A neutral In monovacancy (site 6 of 8) in In8Te4Se3S in Pm, #6 (32-site supercell, all Δμ = 0 relative to the elemental phases) was studied in r2SCAN+D3(BJ), where its formation energy E_f equals 3.23 eV. Within HSE06, neutral Cu on the Co site in CuCo2Te4 in I4_1/amd, #141 (28-site supercell, all Δμ = 0 relative to the elemental phases) (remark: doubtful: it includes the strain energy of another functional's geometry) is found to have a formation energy E_f of 1.17 eV. A neutral Al monovacancy (site 1 of 2) in InAl4N5 in Imm2, #44 (50-site supercell, all Δμ = 0 relative to the elemental phases) was studied in r2SCAN+D3(BJ)-ATM (remark: doubtful: it includes the strain energy of another functional's geometry), where its formation energy E_f equals 9.61 eV. A neutral N vacancy (site 3 of 3) in Ti8N4O in P-4m2 (26-atom cell, from the pure elements) was studied in PET-OMat-S (machine-learned potential), where its formation energy E_f equals 3.97 eV. A neutral O monovacancy (3-fold site) in KHfO3 in C2/m, #12 (40-site supercell, all Δμ = 0 relative to the elemental phases) was studied in r²SCAN (remark: doubtful), where its formation energy E_f equals 6.94 eV. A neutral Zn interstitial in Ca3ZnAl3Sn2 in P31m (27-atom cell, from the pure elements) was studied in r²SCAN (remark: doubtful: it includes the strain energy of another functional's geometry), where its formation energy E_f equals 1.71 eV. Neutral O in an interstitial position in Mo2Si in I4/mcm, #140 (24-atom simulation cell, Si-rich chemical potentials) was studied in GGA-PBEsol, where its formation energy E_f equals -0.21 eV. A neutral O monovacancy in cubic quadruple perovskite Mn7CdO12 (40-site supercell, all Δμ = 0 relative to the elemental phases) was studied in HSE06 (remark: doubtful: it includes the strain energy of another functional's geometry), where its formation energy E_f equals 2.94 eV. Neutral He in an interstitial position in HfAuAl in P31m, #157 (27-site supercell, all Δμ = 0 relative to the elemental phases) was studied in GGA-PBEsol, where its formation energy E_f equals 2.55 eV. Neutral In on the Al site in In3AlSb4 in Pm, #6 (32-site supercell, all Δμ = 0 relative to the elemental phases) was studied in r²SCAN, where its formation energy E_f equals -0.02 eV. The neutral B self-interstitial in CaPt3B in Pm, #6 (30-site supercell, all Δμ = 0 relative to the elemental phases) was studied in HSE06 (remark: doubtful: it includes the strain energy of another functional's geometry), where its formation energy E_f equals 0.38 eV. A neutral In-on-Pd antisite in HfPdIn2 in P4/mmm (32-atom cell, from the pure elements) was studied in GGA-PBEsol, where its formation energy E_f equals 2.13 eV.